DFT (r2SCAN) gives Os diffusion via vacancies in palladium silicide (Pd2Si) [P-62m, hexagonal] (substitutional on the Pd site, paired with V_Pd) (remark: not checked against measurements) an E_b(solute–vacancy), with E_b > 0 for attraction of 0.15 eV.